DFT results

| crystal | space group | theory | remark | mixing energy relative to PtZn8 and PtCo8 in the I4/mmm structure [meV/atom] |
|---|---|---|---|---|
| monoclinic PtZn4Co4 | Cm | PBEsol | doubtful | 29.90 |